1. silver aluminum ditelluride (AgAlTe2) in P3m1, No. 156: r2SCAN meta-GGA (remark: doubtful: the gap is so narrow that the bands may be inverted) hole mass (harmonic mean over directions) 0.364 m_e
2. MgNbZnNi in F-43m, No. 216: HSE06 hybrid DFT (remark: doubtful: it includes the strain energy of another functional's geometry) formation energy -0.01 eV per atom